Simulation summary

KCdN3O6 (R3, No. 146) by HSE06 -> theoretical band gap 4.01 eV
Au5Cu4Ge2Sb (P3m1, No. 156) by PET-OMat-S (machine-learned potential) -> volume 17.1 Å³ per atom